Relaxed structures from a DFT study of Au on Al's site at the Al core of the 30° Shockley partial in AlSb (F-43m)

They can include metastable forms and reference structures, such as a clean host or a free molecule. Learned potentials proposed many of the starting structures, and made any amorphous part.

The defect in the dipole's cell (Al287AuSb288, charge +1, net moment 1 μB), relaxed in r2SCAN:
576
Lattice="23.3494 -21.4254 1.0394 22.1577 21.4254 -0.9375 0 0 17.4789" pbc="T T T"
Sb 13.611 10.251 -0.396
Al 16.152 11.135 -0.266
Al 31.293 11.134 -0.333
Sb 18.729 6.688 -0.207
Sb 26.308 6.67 -0.168
Al 21.258 7.567 -0.17
Al 28.822 7.555 -0.228
Sb 21.227 10.241 -0.193
Sb 28.789 10.226 -0.24
Al 23.753 11.125 -0.186
Sb 16.18 13.819 -0.248
Sb 23.753 13.8 -0.156
Al 18.721 14.701 -0.169
Al 26.271 14.688 -0.186
Sb 23.87 3.107 -0.076
Al 18.8 4.016 -0.131
Al 26.383 3.998 -0.099
Sb 18.789 17.379 -0.087
Sb 26.297 17.363 -0.108
Al 21.33 18.284 -0.054
Sb 14.118 -0.489 0.137
Sb 21.491 -0.451 0.071
Sb 29.202 -0.444 0.099
Al 24.002 0.436 0.061
Al 16.573 0.458 0.053
Al 21.647 -3.121 0.192
Al 14.142 -3.171 0.298
Al 29.287 -3.119 0.28
Sb 31.91 -7.559 0.432
Sb 34.456 -3.894 0.444
Al 11.684 -6.87 0.494
Al 34.438 -6.61 0.539
Sb 11.711 -4.24 0.503
Sb 9.136 -7.637 0.636
Al 6.643 -3.154 0.763
Al 37.02 -3.052 0.847
Sb 6.697 -0.461 0.924
Al 4.248 0.485 1.032
Sb 44.905 -0.461 1.147
Sb 37.255 -0.371 1.196
Al 42.411 0.455 1.204
Sb 4.612 3.141 1.309
Al 7.18 4.009 1.389
Sb 7.24 6.689 1.494
Al 37.66 4.115 1.582
Sb 37.643 6.773 1.641
Al 9.791 7.545 1.704
Sb 12.442 3.072 1.826
Al 32.584 7.613 1.799
Sb 32.569 10.273 1.828
Al 12.343 11.168 1.765
Sb 35.178 3.272 1.864
Sb 14.911 6.683 1.872
Sb 17.427 10.252 1.933
Sb 10.436 -0.673 1.991
Al 14.969 4.005 1.957
Al 30.146 4.008 2.024
Sb 22.524 6.674 2.024
Sb 30.091 6.681 1.951
Al 17.446 7.573 1.963
Al 25.044 7.558 2.016
Sb 25.011 10.231 1.996
Al 19.962 11.133 1.989
Al 27.528 11.114 1.952
Sb 19.976 13.811 2.019
Sb 27.519 13.785 1.981
Al 22.505 14.699 2.04
Sb 20.075 3.117 2.078
Sb 27.647 3.107 2.091
Al 22.597 4.001 2.095
Sb 22.559 17.375 2.125
Al 25.084 18.281 2.105
Sb 25.301 -0.459 2.24
Al 27.81 0.437 2.214
Al 22.937 -17.386 2.34
Sb 17.731 -0.45 2.298
Al 12.82 0.446 2.253
Al 20.238 0.448 2.255
Sb 20.419 -18.291 2.368
Sb 23 -14.71 2.43
Al 25.528 -13.821 2.446
Sb 22.929 -4.012 2.384
Al 17.877 -3.122 2.407
Al 25.451 -3.129 2.396
Sb 32.782 -0.452 2.428
Al 18.001 -13.79 2.491
Sb 17.985 -11.122 2.525
Sb 25.551 -11.143 2.482
Al 28.083 -10.26 2.534
Al 20.504 -10.241 2.479
Sb 20.473 -7.569 2.465
Sb 28.075 -7.579 2.511
Al 15.42 -6.707 2.546
Al 22.993 -6.685 2.453
Sb 15.377 -4.033 2.498
Sb 30.573 -4.005 2.508
Al 30.609 -6.692 2.596
Al 10.399 -3.287 2.614
Al 33.123 -3.121 2.612
Au 35.171 0.642 2.639
Sb 33.166 -11.182 2.695
Al 12.935 -10.291 2.666
Sb 12.921 -7.628 2.704
Sb 35.711 -7.556 2.748
Al 7.873 -6.761 2.836
Sb 7.886 -4.097 2.897
Al 38.255 -6.687 2.957
Sb 38.311 -3.994 3.025
Al 8.162 0.455 2.994
Al 40.88 -3.135 3.139
Sb 3.08 -0.462 3.226
Al 0.589 0.459 3.283
Sb 41.122 -0.462 3.353
Al 38.629 0.456 3.368
Sb 8.504 3.08 3.558
Sb 38.848 3.126 3.723
Al 36.371 7.611 3.848
Al 11.081 3.909 3.944
Sb 11.076 6.614 3.919
Al 33.839 4.167 4
Sb 33.832 6.812 3.986
Al 13.61 7.552 4.033
Sb 13.611 10.249 3.976
Al 31.307 11.133 4.034
Al 28.827 7.57 4.139
Sb 28.794 10.24 4.128
Al 16.147 11.147 4.102
Sb 16.165 13.837 4.12
Sb 16.257 3.114 4.184
Sb 31.394 3.117 4.21
Al 18.791 4.004 4.244
Sb 18.723 6.679 4.164
Sb 26.315 6.672 4.199
Al 21.254 7.563 4.201
Sb 21.229 10.239 4.177
Al 23.755 11.126 4.184
Sb 23.765 13.804 4.213
Al 18.71 14.706 4.203
Al 26.287 14.695 4.183
Sb 23.871 3.109 4.29
Al 26.379 4 4.269
Sb 18.765 17.384 4.29
Sb 26.341 17.375 4.259
Al 21.305 18.283 4.319
Sb 21.535 -0.453 4.429
Al 24.037 0.439 4.417
Sb 24.171 -18.289 4.522
Al 26.707 -17.387 4.542
Sb 28.937 -0.482 4.473
Al 16.409 0.45 4.451
Al 31.392 0.435 4.497
Al 19.188 -17.383 4.575
Sb 26.782 -14.712 4.636
Al 21.745 -13.815 4.625
Sb 24.254 -7.582 4.648
Sb 19.149 -4.019 4.589
Sb 26.719 -4.032 4.607
Al 21.659 -3.125 4.561
Sb 13.88 -0.471 4.563
Sb 19.227 -14.708 4.662
Al 29.322 -13.83 4.709
Sb 21.753 -11.141 4.662
Sb 29.356 -11.147 4.733
Al 16.721 -10.255 4.723
Al 24.278 -10.256 4.664
Sb 16.696 -7.586 4.715
Al 19.209 -6.691 4.653
Al 26.782 -6.705 4.682
Al 14.099 -3.141 4.672
Al 29.243 -3.141 4.66
Sb 14.213 -11.159 4.819
Sb 31.906 -7.571 4.806
Sb 34.473 -3.956 4.833
Al 31.896 -10.266 4.857
Al 11.625 -6.699 4.872
Al 34.444 -6.656 4.914
Sb 11.591 -4.002 4.886
Sb 9.13 -7.624 5.005
Al 6.71 -3.16 5.129
Al 37.036 -3.097 5.207
Sb 6.977 -0.477 5.235
Al 34.885 0.714 5.216
Al 4.447 0.452 5.364
Sb 44.802 -0.459 5.535
Sb 37.282 -0.422 5.521
Al 42.302 0.458 5.595
Sb 4.643 3.124 5.669
Al 7.199 3.999 5.739
Al 37.597 4.072 5.913
Sb 7.25 6.681 5.852
Sb 37.62 6.733 6.009
Sb 35.088 3.218 6.114
Al 9.796 7.543 6.067
Al 12.344 11.162 6.14
Sb 12.404 3.046 6.22
Sb 14.9 6.665 6.247
Al 32.577 7.618 6.21
Sb 32.567 10.277 6.209
Al 14.949 3.981 6.337
Sb 30.081 6.693 6.324
Al 17.438 7.564 6.332
Sb 17.424 10.246 6.296
Al 27.528 11.109 6.325
Sb 20.082 3.117 6.446
Al 30.125 4.024 6.379
Sb 22.527 6.673 6.393
Al 25.047 7.556 6.384
Sb 25.01 10.228 6.366
Al 19.96 11.128 6.357
Sb 19.977 13.806 6.381
Sb 27.515 13.778 6.357
Al 22.507 14.698 6.403
Sb 27.631 3.108 6.466
Al 22.602 4.001 6.466
Sb 22.565 17.375 6.48
Al 25.091 18.285 6.458
Sb 17.761 -0.455 6.601
Sb 25.24 -0.467 6.647
Sb 32.871 -0.427 6.574
Al 20.26 0.448 6.59
Al 27.727 0.437 6.648
Al 22.919 -17.387 6.718
Sb 20.395 -18.294 6.753
Sb 22.99 -14.712 6.804
Al 25.517 -13.817 6.819
Sb 20.464 -7.578 6.843
Al 22.983 -6.694 6.828
Sb 15.379 -4.039 6.839
Sb 22.918 -4.021 6.763
Al 17.879 -3.127 6.762
Al 25.437 -3.136 6.774
Al 12.67 0.427 6.807
Al 17.975 -13.806 6.858
Sb 17.974 -11.137 6.9
Sb 25.545 -11.142 6.852
Al 20.492 -10.25 6.852
Al 28.079 -10.261 6.908
Sb 28.072 -7.581 6.881
Al 15.426 -6.712 6.901
Sb 30.568 -4.008 6.874
Al 33.099 -3.086 6.931
Al 12.934 -10.293 7.004
Sb 12.924 -7.633 6.999
Al 30.607 -6.692 6.966
Sb 33.167 -11.186 7.064
Sb 35.711 -7.567 7.132
Al 7.868 -6.773 7.215
Al 10.375 -3.283 7.189
Al 38.249 -6.678 7.339
Sb 7.865 -4.112 7.304
Sb 38.29 -3.986 7.425
Al 40.853 -3.123 7.517
Sb 3.118 -0.455 7.513
Al 8.007 0.482 7.55
Al 0.618 0.459 7.588
Sb 40.967 -0.437 7.744
Sb 10.374 -0.666 7.806
Al 38.441 0.507 7.853
Sb 8.467 3.11 7.949
Sb 38.765 3.161 8.104
Al 36.361 7.614 8.216
Al 11.059 3.924 8.326
Sb 11.067 6.623 8.293
Sb 13.612 10.247 8.347
Al 33.848 4.041 8.359
Sb 33.855 6.714 8.352
Al 13.606 7.553 8.405
Al 31.295 11.131 8.408
Sb 18.73 6.688 8.532
Al 28.819 7.559 8.521
Sb 21.228 10.241 8.546
Sb 28.789 10.228 8.502
Al 16.151 11.141 8.468
Sb 16.176 13.827 8.483
Sb 16.28 3.115 8.552
Sb 31.372 3.138 8.566
Al 18.803 4.015 8.611
Sb 26.307 6.67 8.575
Al 21.26 7.566 8.571
Al 23.754 11.123 8.555
Sb 23.753 13.799 8.583
Al 18.717 14.707 8.564
Al 26.272 14.686 8.554
Sb 18.782 17.386 8.642
Sb 26.298 17.361 8.63
Al 31.564 0.482 8.723
Sb 23.867 3.106 8.668
Al 26.379 3.999 8.65
Al 21.323 18.288 8.677
Sb 21.48 -0.453 8.819
Sb 29.072 -0.46 8.797
Al 23.987 0.435 8.817
Al 16.578 0.458 8.796
Sb 24.181 -18.292 8.881
Al 19.137 -17.389 8.946
Al 26.718 -17.39 8.897
Al 21.643 -3.124 8.934
Sb 14.123 -0.489 8.878
Sb 19.208 -14.714 9.031
Sb 26.787 -14.715 8.995
Al 21.73 -13.821 8.995
Sb 21.751 -11.145 9.032
Al 24.275 -10.256 9.035
Sb 24.259 -7.581 9.017
Al 19.193 -6.689 9.025
Sb 19.13 -4.015 8.962
Sb 26.731 -4.022 8.975
Al 14.143 -3.17 9.038
Al 29.256 -3.128 9.025
Al 29.328 -13.84 9.072
Sb 29.359 -11.155 9.1
Al 16.707 -10.255 9.093
Sb 16.679 -7.583 9.089
Al 26.787 -6.697 9.05
Sb 14.19 -11.142 9.188
Al 31.897 -10.265 9.225
Sb 31.906 -7.57 9.175
Al 11.685 -6.871 9.234
Sb 11.713 -4.241 9.243
Sb 34.455 -3.92 9.183
Al 34.436 -6.626 9.277
Sb 9.137 -7.639 9.376
Al 6.645 -3.156 9.503
Al 37.018 -3.061 9.621
Sb 6.699 -0.463 9.661
Al 4.251 0.484 9.765
Sb 44.862 -0.454 9.862
Al 42.353 0.455 9.904
Sb 37.165 -0.396 10.042
Sb 4.615 3.139 10.047
Al 7.182 4.009 10.128
Sb 7.24 6.688 10.233
Al 37.57 4.088 10.336
Sb 37.62 6.746 10.383
Al 9.791 7.544 10.444
Al 32.588 7.609 10.547
Al 12.342 11.169 10.506
Sb 12.443 3.072 10.567
Sb 35.07 3.25 10.553
Sb 14.912 6.684 10.614
Sb 32.572 10.269 10.568
Sb 10.437 -0.673 10.732
Al 14.97 4.006 10.698
Sb 30.094 6.679 10.695
Al 17.447 7.575 10.701
Sb 25.012 10.23 10.738
Sb 17.426 10.254 10.668
Al 19.961 11.135 10.726
Al 27.531 11.113 10.697
Sb 27.52 13.784 10.722
Sb 20.08 3.118 10.822
Sb 27.652 3.105 10.838
Al 22.602 4.001 10.843
Al 30.153 4.007 10.783
Sb 22.527 6.674 10.767
Al 25.048 7.557 10.762
Sb 19.974 13.813 10.753
Al 22.503 14.701 10.776
Al 25.081 18.282 10.84
Sb 32.73 -0.459 10.934
Sb 22.556 17.378 10.857
Sb 25.301 -0.46 10.994
Sb 17.735 -0.448 11.044
Al 12.821 0.446 10.993
Al 20.243 0.45 11.008
Al 27.808 0.435 10.978
Sb 20.392 -18.296 11.102
Al 22.917 -17.39 11.074
Sb 22.926 -4.015 11.126
Al 17.879 -3.121 11.149
Al 25.446 -3.131 11.141
Sb 22.99 -14.715 11.167
Al 17.974 -13.801 11.232
Al 25.519 -13.826 11.184
Sb 25.544 -11.149 11.221
Al 20.494 -10.246 11.219
Sb 20.469 -7.574 11.205
Sb 28.068 -7.587 11.249
Al 22.989 -6.688 11.194
Sb 15.378 -4.032 11.238
Sb 30.559 -4.019 11.243
Sb 17.977 -11.132 11.264
Al 28.077 -10.265 11.273
Al 15.421 -6.707 11.286
Al 30.599 -6.697 11.334
Al 33.083 -3.088 11.301
Sb 33.166 -11.184 11.436
Al 12.937 -10.291 11.407
Sb 12.922 -7.629 11.444
Al 10.399 -3.288 11.354
Al 35.055 0.711 11.363
Sb 35.713 -7.557 11.49
Al 7.875 -6.765 11.577
Sb 7.886 -4.1 11.638
Al 38.262 -6.699 11.702
Al 8.161 0.454 11.733
Sb 38.323 -4.019 11.774
Al 40.886 -3.139 11.878
Sb 3.074 -0.461 11.951
Al 0.58 0.461 11.996
Sb 41.151 -0.469 12.09
Al 38.658 0.412 12.164
Sb 8.504 3.079 12.297
Sb 38.81 3.107 12.457
Al 36.371 7.615 12.59
Al 11.08 3.909 12.684
Sb 11.076 6.614 12.659
Sb 33.836 6.813 12.739
Sb 13.61 10.252 12.717
Al 33.875 4.176 12.756
Al 13.609 7.554 12.774
Al 16.149 11.139 12.844
Al 31.314 11.124 12.778
Sb 16.257 3.114 12.924
Sb 31.435 3.106 12.948
Sb 18.722 6.682 12.903
Sb 26.324 6.669 12.945
Al 21.253 7.566 12.941
Al 28.837 7.564 12.888
Sb 21.228 10.242 12.915
Sb 28.799 10.235 12.872
Al 23.754 11.129 12.923
Sb 16.171 13.824 12.862
Al 18.712 14.702 12.942
Al 26.285 14.697 12.922
Sb 23.884 3.109 13.038
Al 18.791 4.006 12.984
Al 26.397 3.995 13.021
Sb 23.763 13.807 12.951
Sb 18.772 17.378 13.028
Sb 26.338 17.377 12.996
Al 21.31 18.282 13.056
Sb 29.037 -0.462 13.204
Sb 21.553 -0.449 13.181
Al 24.062 0.441 13.179
Al 31.535 0.416 13.156
Al 16.407 0.45 13.192
Sb 24.167 -18.289 13.251
Al 19.152 -17.39 13.308
Al 26.705 -17.386 13.276
Sb 19.153 -4.015 13.33
Sb 26.731 -4.024 13.346
Al 21.664 -3.121 13.304
Sb 13.878 -0.471 13.303
Sb 19.218 -14.713 13.396
Sb 26.783 -14.71 13.372
Al 21.737 -13.818 13.362
Al 29.322 -13.826 13.447
Sb 21.752 -11.142 13.4
Al 24.277 -10.254 13.402
Sb 24.258 -7.578 13.387
Al 19.211 -6.687 13.393
Al 26.787 -6.698 13.42
Al 14.098 -3.141 13.412
Al 29.255 -3.127 13.395
Sb 29.36 -11.143 13.471
Al 16.723 -10.25 13.462
Sb 16.7 -7.582 13.455
Sb 31.916 -7.559 13.541
Sb 34.483 -3.905 13.541
Sb 14.217 -11.157 13.56
Al 31.9 -10.255 13.594
Al 11.625 -6.7 13.611
Al 34.448 -6.613 13.639
Sb 11.591 -4.003 13.626
Sb 9.133 -7.63 13.748
Al 6.707 -3.16 13.867
Al 37.075 -3.099 13.963
Sb 6.969 -0.476 13.971
Al 35.138 0.71 13.985
Al 4.439 0.454 14.097
Sb 44.84 -0.462 14.265
Al 42.353 0.46 14.317
Sb 37.469 -0.472 14.384
Sb 4.64 3.126 14.404
Al 7.197 4 14.477
Sb 7.25 6.684 14.59
Al 37.625 4.09 14.666
Sb 37.64 6.749 14.748
Al 9.796 7.547 14.806
Sb 35.142 3.229 14.875
Al 12.341 11.177 14.877
Sb 12.401 3.047 14.959
Sb 14.899 6.666 14.986
Al 32.593 7.608 14.96
Sb 17.424 10.243 15.038
Sb 32.573 10.269 14.959
Al 14.946 3.981 15.076
Al 30.171 4.001 15.121
Sb 22.527 6.675 15.131
Sb 30.098 6.676 15.069
Al 17.437 7.563 15.072
Al 25.048 7.558 15.122
Sb 25.01 10.23 15.104
Al 19.96 11.128 15.097
Al 27.528 11.11 15.063
Sb 19.978 13.806 15.123
Sb 27.514 13.78 15.096
Al 22.507 14.699 15.143
Sb 20.082 3.118 15.185
Sb 27.667 3.105 15.216
Al 22.603 4.003 15.204
Sb 22.565 17.376 15.221
Al 25.09 18.286 15.198
Sb 17.761 -0.454 15.34
Sb 33.008 -0.382 15.296
Al 20.26 0.45 15.329
Al 22.922 -17.383 15.447
Sb 25.317 -0.455 15.397
Al 27.832 0.436 15.397
Sb 20.401 -18.289 15.473
Sb 22.995 -14.708 15.538
Sb 22.932 -4.01 15.503
Al 17.88 -3.125 15.501
Al 25.454 -3.127 15.514
Al 12.666 0.427 15.545
Al 17.99 -13.794 15.597
Al 25.521 -13.812 15.555
Sb 17.985 -11.125 15.638
Sb 25.551 -11.135 15.59
Al 28.084 -10.251 15.645
Al 20.501 -10.241 15.591
Sb 20.473 -7.569 15.582
Sb 28.083 -7.57 15.618
Al 15.427 -6.711 15.64
Al 22.993 -6.684 15.567
Sb 15.38 -4.038 15.578
Sb 30.595 -3.99 15.604
Al 12.937 -10.293 15.743
Sb 12.925 -7.632 15.739
Al 30.618 -6.674 15.698
Al 33.123 -3.041 15.653
Sb 33.167 -11.18 15.803
Sb 35.707 -7.546 15.864
Al 10.373 -3.283 15.928
Al 7.867 -6.772 15.953
Sb 7.863 -4.111 16.043
Al 38.257 -6.699 16.084
Sb 38.312 -4.015 16.169
Al 40.874 -3.133 16.262
Sb 3.124 -0.454 16.255
Al 0.628 0.462 16.332
Al 8 0.482 16.288
Sb 10.369 -0.665 16.544
Sb 41.125 -0.459 16.503
Al 38.645 0.491 16.59
Sb 8.464 3.111 16.687
Sb 38.829 3.165 16.834
Sb 11.066 6.624 17.031
Al 36.375 7.62 16.951
Al 11.056 3.924 17.065
Al 33.921 4.013 17.118
Sb 33.879 6.7 17.112
Al 13.604 7.555 17.142
Sb 16.277 3.115 17.29
Sb 31.43 3.133 17.325
Al 31.747 0.488 17.508
Sb 24.181 -18.287 17.615
Al 26.718 -17.388 17.634
Al 19.181 -17.376 17.683
Sb 26.789 -14.711 17.733
Al 21.749 -13.81 17.734
Sb 19.134 -4.012 17.7
Sb 26.754 -4.007 17.714
Sb 19.231 -14.701 17.768
Al 29.33 -13.836 17.81
Sb 21.763 -11.134 17.77
Sb 29.362 -11.149 17.838
Al 16.713 -10.251 17.831
Al 24.287 -10.246 17.773
Sb 16.682 -7.579 17.828
Sb 24.272 -7.569 17.756
Al 19.197 -6.686 17.763
Al 26.801 -6.685 17.788
Sb 14.196 -11.136 17.928
Al 31.899 -10.258 17.964
